Computed values

monoclinic Pt₃TiTeSe₇ (space group Cm, No. 8), two-dimensional (2D) nanosheet, number of layers: 1 by rVV10 (remark: doubtful) → VBM depth below vacuum 5.56 eV